DFT results

LuOs₃B₂ (lutetium osmium boride) [P6/mmm, hexagonal]
functional: r2SCAN meta-GGA
bulk modulus B0: 280 GPa

Ni2Rh13 [P-1]
functional: r2SCAN meta-GGA
bulk modulus B0: 194 GPa